Mg3Y3RhAgCu [P3] by BLYP -> density of states within about 0.4 eV of the Fermi level 0.774 states/eV per atom
Nb4Pt4S15Br [P3m1] by HISS -> density of states within about 0.4 eV of the Fermi level 0.240 states/eV per atom
CaAgGe2 [P2_1/m] by r2SCAN -> formation energy -0.38 eV/atom
Cd3Hg2S2Te3 [R3m], (11-20) surface plane, 4.4 Å film by mBEEF -> electron affinity 3.86 eV
HoAu2 [I4/mmm], (001) surface plane, 4.5 Å film by PBEsol+U -> spin polarisation near the Fermi level -90.31 %, largest spin moment on one atom 3.382 μB
La6Ge2Te3S [P-1], neutral vacancy on the La sublattice (next to 3 Ge and 3 Te), 36-atom cell by PBEsol -> density of states within about 0.4 eV of the Fermi level 0.421 states/eV per atom
Ti4C3Bi [P6_3/mmc], Hf-for-Ti substitution (6-fold site), 12.5% Hf by r2SCAN+SOC -> density of states within about 0.4 eV of the Fermi level 0.474 states/eV per atom
Ba2ZnSn [Fm-3m] by PBEsol -> lattice constant a 8.224 Å, density 5.478 g/cm³, mean distance to the nearest neighbour 3.561 Å, shortest distance between two atoms 3.561 Å
Sr2Cu3InGe4 [P-4m2], Hg-for-In substitution, 1 in 4 by MACE-MPA-0 (machine-learned potential) -> substitution energy 0.35 eV
SrCa3Ru2Ga2 [Cm] by HSE03 -> calculated band gap 0.00 eV
TiMo2NbSe8 [Pmm2], neutral Ti-on-Mo antisite (site 2 of 2), 24-atom cell, from the pure elements by MS-B86bl (remark: doubtful: it includes the strain energy of another functional's geometry) -> formation energy -0.77 eV
Y3Se2 [P-3m1], Te-for-Se substitution, 1 in 14 by PBEsol -> density of states within about 0.4 eV of the Fermi level 0.722 states/eV per atom